An ordered monolayer of the thiol C6H6S (R-SH → RS* + ½ H2, R = phenyl) on bare Cu(111) (3.64 molecules per nm², 1 per cell) was studied in rev-vdW-DF2 (remark: this kind of calculation missed its lab check; without the metal adatoms that real thiolates bind; such changes were mostly too negative), where its ΔΦ equals -1.01 eV.